Relaxed structures from a DFT study of these cases:
- P on Si's site with added H near the interface of SiO2 on Si0.75Ge0.25(001) strained to Si
- P on Si's site near the interface of SiO2 on Si0.75Ge0.25(001) strained to Si

They can include metastable forms and reference structures, such as a clean host or a free molecule. Learned potentials proposed many of the starting structures, and made any amorphous part.

A periodic cell (Ge20H7O69PSi112, charge +1, net moment 1 μB), relaxed in HSE06:
209
Lattice="10.8886 0 0 0 10.8886 0 0.5327 0.1803 30.2467" pbc="T T T"
O 2.835 8.185 0.169
O 8.338 2.708 0.269
Si 4.423 4.125 0.641
Si 1.675 7.093 0.598
Si 3.948 9.311 0.637
Si 1.294 1.263 0.709
Si 7.261 1.564 0.767
Si 9.456 3.772 0.846
Si 7.477 7.369 0.771
Si 9.162 9.1 0.75
Si 2.836 5.418 1.85
Si 5.601 8.196 1.937
Si 2.832 0.022 1.973
Si 8.339 5.516 1.974
Si 0.113 8.194 1.962
Si 5.695 2.766 2.051
Si 8.307 10.845 2.09
Si 0.07 2.6 2.173
Si 4.229 1.393 3.31
Si 1.528 4.061 3.306
Si 4.226 6.772 3.253
Si 1.486 9.537 3.34
Si 7.018 4.14 3.391
Si 9.725 6.794 3.366
Si 6.873 9.54 3.395
Si 9.633 1.269 3.507
Si 2.894 8.163 4.641
Si 2.899 2.751 4.693
Ge 0.167 5.395 4.745
Ge 5.553 5.438 4.729
Si 8.322 8.176 4.684
Si 8.333 2.746 4.762
Ge 0.141 10.808 4.826
Ge 5.526 10.902 4.77
Ge 1.544 1.382 6.126
Si 4.215 4.064 6.135
Ge 1.566 6.818 6.11
Ge 6.974 6.828 6.118
Si 4.176 9.49 6.121
Ge 6.952 1.399 6.153
Si 9.69 4.041 6.159
Si 9.628 9.458 6.167
Si 0.15 2.704 7.534
Si 5.569 2.745 7.524
Si 2.901 5.432 7.518
Si 8.331 5.413 7.489
Si 0.139 8.137 7.498
Si 5.575 8.186 7.492
Si 2.867 10.863 7.507
Si 8.312 10.866 7.513
Si 4.205 1.372 8.843
Si 9.674 6.778 8.842
Si 1.502 9.493 8.849
Si 9.665 1.331 8.88
Si 1.543 4.051 8.857
Si 6.983 4.064 8.863
Si 4.253 6.815 8.87
Si 6.93 9.531 8.864
Si 2.906 2.729 10.24
Si 8.318 2.7 10.236
Ge 11.028 5.389 10.221
Si 2.903 8.196 10.212
Si 8.315 8.154 10.167
Ge 5.539 10.904 10.247
Ge 5.619 5.423 10.258
Ge 11.021 10.824 10.27
Ge 1.56 1.344 11.637
Si 9.697 4.003 11.619
Si 4.259 4.054 11.65
Ge 1.594 6.756 11.586
Si 9.593 9.445 11.618
Ge 6.914 1.4 11.681
Ge 7.008 6.849 11.664
Si 4.178 9.556 11.654
Si 11.028 8.087 12.899
Si 11.058 2.68 13.001
Si 2.963 5.418 13.023
Si 8.362 5.365 12.98
Si 5.561 8.229 12.972
Si 8.237 10.803 12.974
Si 5.564 2.788 13.133
Si 2.868 10.891 13.112
P 9.928 6.532 14.147
Si 9.606 1.289 14.22
Si 1.636 3.984 14.315
Si 4.273 6.891 14.348
Si 1.399 9.437 14.315
Si 6.812 9.581 14.402
Si 4.192 1.431 14.544
Si 6.991 4.172 14.482
H 8.961 7.462 15.277
Si 8.365 2.669 15.643
Si 10.849 10.754 15.585
Ge 0.306 5.332 15.697
Si 2.828 8.196 15.664
Ge 5.766 5.762 15.833
Si 3.037 2.961 15.932
Ge 5.571 10.958 15.912
Si 7.972 8.442 16.042
O 1.012 0.886 16.315
Si 10.054 3.643 16.907
Si 1.797 6.635 17.048
Si 7.283 1.249 17.148
Si 4.18 4.627 17.063
Si 3.924 9.667 17.087
Si 9.354 9.867 17.163
Si 0.782 2.028 17.44
O 2.292 2.631 17.406
O 2.971 5.628 17.57
Ge 6.774 7.19 17.615
O 8.416 0.21 17.721
H 2.954 10.604 17.711
H 9.609 4.152 18.214
O 1.006 7.232 18.325
O 6.724 2.121 18.392
O 4.973 4.094 18.374
O 9.966 9.039 18.428
Si 5.192 8.596 18.684
O 11.171 1.292 18.78
Si 6.267 3.486 19.12
Si 10.595 7.724 19.145
O 7.518 4.527 19.165
O 9.528 6.493 19.177
Si 7.969 6.075 19.43
O 5.855 9.868 19.489
O 4.573 7.606 19.828
Si 10.905 1.286 20.377
O 5.801 3.149 20.605
O 11.072 8.179 20.612
O 9.321 1.218 20.746
O 0.651 2.652 20.915
O 4.629 0.827 21.037
O 7.731 6.366 21.009
Si 5.61 10.44 20.995
O 0.695 10.816 20.958
O 3.229 3.006 21.254
Si 4.499 7.725 21.449
Si 4.684 2.382 21.481
Si 10.936 9.466 21.589
O 7.034 10.909 21.556
O 1.571 5.006 21.673
Si 8.587 0.263 21.845
Si 1.76 3.386 21.823
O 2.991 7.329 21.844
O 4.912 9.245 21.842
O 9.351 9.726 21.814
O 5.499 6.715 22.2
Si 6.988 6.149 22.444
Si 2.289 6.101 22.624
O 6.956 4.588 22.879
O 5.193 2.561 23.002
O 0.772 9.168 22.987
O 8.729 0.933 23.294
O 1.502 2.844 23.314
O 3.445 5.272 23.388
O 7.681 6.993 23.631
O 1.278 6.702 23.718
Si 6.192 3.521 23.842
H 1.95 3.238 24.067
Si 0.632 8.104 24.193
O 9.981 7.829 24.496
Si 8.077 1.212 24.738
O 7.205 2.572 24.656
O 5.328 4.369 24.913
Si 3.908 5.123 24.918
Si 8.568 7.257 24.96
O 7.163 10.82 25.167
O 1.347 8.683 25.498
O 2.741 4.198 25.562
O 4.038 6.574 25.593
O 9.303 1.456 25.757
O 8.749 5.853 25.758
O 7.927 8.386 25.931
O 5.416 8.844 25.972
H 2.836 10.633 26.106
Si 6.857 9.576 26.17
O 0.748 2.689 26.407
Si 4.522 7.677 26.675
Si 2.135 9.473 26.664
Si 10.14 2.249 26.879
Si 2.02 3.57 26.863
O 9.352 3.632 27.215
Si 8.968 5.21 27.228
O 3.219 8.417 27.286
O 3.104 2.636 27.604
O 5.275 4.175 27.67
O 6.904 10.207 27.664
O 1.609 4.795 27.817
O 5.377 6.856 27.79
O 1.079 9.988 27.778
O 5.361 1.473 27.998
O 7.589 5.387 28.042
O 10.17 6.041 27.956
O 10.324 1.202 28.109
Si 4.557 2.845 28.269
Si 6.012 5.468 28.337
Si 6.145 0.258 28.736
Si 0.576 5.542 28.798
Si 11.009 10.786 28.8
O 9.918 9.753 29.422
O 1.39 6.734 29.523
H 7.737 7.305 29.585
O 5.104 10.22 29.56
O 7.219 0.951 29.714
O 4.41 3.147 29.854
O 10.927 4.469 29.869
O 5.782 5.377 29.946
H 2.384 2.38 29.984
O 0.945 0.358 30.107
